DFT results

We ran PBEsol on Cd3MnS2Se2 in R-3m and found that its net magnetic moment is 0.61 μB/atom.

We ran optPBE-vdW on ordered VCl0.5I2.5 in Amm2 and found that its net magnetic moment is 0.50 μB/atom.

We ran OFR2 on As2CaCePd2 in Pmma and found that its net magnetic moment is 0.09 μB/atom.

We ran r2SCAN on Co4CuPd in P-6 (uniaxial strain ∥ [11-20]: -0.8%) and found that its net magnetic moment is 1.28 μB/atom.

We ran MS-PBEl on BaCu2EuF2Se2 in P4mm and found that its net magnetic moment is 0.87 μB/atom.

We ran sX-LDA on BaCoHO2 in P4/mmm and found that its net magnetic moment is 0.40 μB/atom.

When Fe3O8SbZn2 in R-3m is calculated with r2SCAN, the net magnetic moment is 0.93 μB/atom.

When CoIr6Ni in C2/m (parallel spins) is calculated with SOGGA, the net magnetic moment is 0.14 μB/atom.

We ran LDA on FeIr2Rh in I-4m2 and found that its net magnetic moment is 0.52 μB/atom.

We ran r2SCAN on BaGdS2 in R-3m ((0001)-plane biaxial strain: -3.6%, cell clamped out of plane) and found that its net magnetic moment is 1.77 μB/atom.

When CuNiO2 in C2/m is calculated with vdW-DF-cx, the net magnetic moment is 0.00 μB/atom.

When Cu3Mn in Pm-3m is calculated with revTPSS (remark: not the ground state), the net magnetic moment is 1.00 μB/atom.

When CHfN4V4 in R3m (at the lattice parameters of HfNb4CN4) is calculated with PBEsol (remark: doubtful), the net magnetic moment is 0.06 μB/atom.

When ordered TaReS0.5Te3.5 in P3m1 is calculated with HSE06, the net magnetic moment is 0.29 μB/atom.

When AgCo3NbNi in R3m (external pressure of 6 GPa) is calculated with HSE06, the net magnetic moment is 0.84 μB/atom.

When MnPd3 in P63/mmc is calculated with PBEsol, the net magnetic moment is 1.18 μB/atom.